We ran rVV10 on C6Br6 (P21/c, #14) and found that its volume is 21 Å³ per atom.

We ran RS-DDH on PbCO3 (lead carbonate) (Pmmn, #59) and found that its calculated energy gap is 5.4 eV. Experimentally, PbCO3 (Pnma) has a band gap of 4.4 eV.

We ran DFT-r2SCAN on In3GaP2Sb2 (Pm, #6) and found that its lattice constant a is 7.489 Å, its b-axis lattice constant is 4.321 Å, its unit-cell parameter c is 7.564 Å, its theoretical density is 5.175 g/cm³, its mean distance to the closest neighbouring atom is 2.587 Å and its angle β between the conventional lattice vectors a and c is 109.4 deg.

We ran DFT-r2SCAN on NpAl3 (Pm-3m, #221) (+4.5% strain applied along the [110] axis) (remark: not the ground state; doubtful; without LO-TO splitting) and found that its highest phonon wavenumber at q = 0 (without LO–TO splitting) is 271 cm^-1.

When Hg2Mg2STe3 (Pmmm, #47) is calculated with MACE-MPA-0 (machine-learned potential), the heat of formation is -0.5 eV per atom.

We ran GLLB-SC on AuCl3 (P21/c) (at 8 GPa) and found that its electron band mass is 1.47 mₑ.

We ran DFT-r2SCAN on TaV3Cu2 (C2/m, #12) and found that its theoretical density is 9.407 g/cm³, its mean distance to the closest neighbouring atom is 2.543 Å, its lattice constant a is 7.989 Å, its b-axis lattice constant is 6.496 Å, its unit-cell parameter c is 6.578 Å and its angle β between the conventional lattice vectors a and c is 107.6 deg.

When Pb2TiSnO6 (Fm-3m, #225) is calculated with DFT-PBEsol, the stiffness matrix element C44 is 28.89 GPa, the Poisson's ratio (Hill) is 0.379, the longitudinal wave velocity of the polycrystalline aggregate is 5.204 km s⁻¹, the aggregate shear-wave velocity VS is 2.299 km s⁻¹ and the ΘD (elastic) is 330.6 K.